{"compound": "KHI2", "space_group": "P63/mmc", "method": "r²SCAN+D3(BJ)", "average high-frequency dielectric constant": 2.721, "directionally averaged long-wavelength refractive index": 1.649, "birefringence n_∥ − n_⊥ relative to the optic axis": 0.386}
{"compound": "Pt4Zn3Al", "space_group": "I4/mmm", "method": "WC", "cell volume per atom [Å^3/atom]": 14}
{"compound": "NbRhPtPd", "space_group": "I-4m2", "system": "on the lattice of NbRhPtCu", "method": "DFT-r2SCAN", "bulk resistivity × MFP, basal plane [10⁻¹⁶ Ω m²]": 12.75, "ρ_0 × λ (∥ c) [10⁻¹⁶ Ω m²]": 9.126}
{"compound": "KInCl3", "space_group": "R3", "system": "+0.5% biaxial strain in the (0001) plane", "method": "DFT-r2SCAN", "calculated E_g [eV]": 2.5}
{"compound": "Ta2CO", "space_group": "P-3m1", "method": "SevenNet-l3i5 (machine-learned potential)", "Voigt–Reuss–Hill shear modulus [GPa]": 98.13, "Hill Young's modulus E_H [GPa]": 269.6, "elastic stiffness constant C11 [GPa]": 469.2, "elastic stiffness constant C12 [GPa]": 234.9, "elastic stiffness constant C13 [GPa]": 298.3, "elastic stiffness constant C33 [GPa]": 699.8}
{"compound": "Au7Rh", "space_group": "Fm-3m", "system": "on the lattice of Ir7Rh", "method": "DFT-r2SCAN", "electronic density of states near the Fermi level (within about 0.2 eV) [states/eV per atom]": 0.411}
{"compound": "BaSrCd2Zn2", "space_group": "P-3m1", "method": "DFT-r2SCAN", "remark": "doubtful", "electronic density of states near the Fermi level (within about 0.2 eV) [states/eV per atom]": 0.808}
{"compound": "Sc2O2BrI", "space_group": "P4mm", "method": "PET-OMat-S+D3(BJ) (machine-learned potential)", "softest optical mode frequency at q = 0 (negative if unstable) [1/cm]": 34.79}
{"compound": "Ag2HgSnS2TeSe", "space_group": "P1", "method": "DFT (LDA)", "remark": "doubtful: it includes the strain energy of another functional's geometry", "formation energy [eV/atom]": -0.2}
{"compound": "ordered HgSe0.2Te0.8", "space_group": "I-4", "method": "Stillinger-Weber (force field)", "cell volume per atom [Å^3/atom]": 33}
{"compound": "Sr2SH2", "space_group": "P-3m1", "method": "PET-OMAD-S (machine-learned potential)", "cell volume per atom [Å^3/atom]": 20}
{"compound": "CaZrGeO5", "space_group": "C2/c", "method": "DFT-HSE06", "highest zone-center phonon frequency of the computed cell [1/cm]": 869.0}